DFT results

PBEsol gives CoCr₃ (Pm3̄n, no. 223) a mean atomic volume of 11.0 A^3/atom.
HSE06 gives Ti2Co5NiAl4 (I4/mmm) (+1.5% uniaxial strain along [001]) (remark: doubtful: the cells may differ in a second way, such as a distortion that only some of them made, so their differences needn't come from the stated change) a mean atomic volume of 11.7 A^3/atom.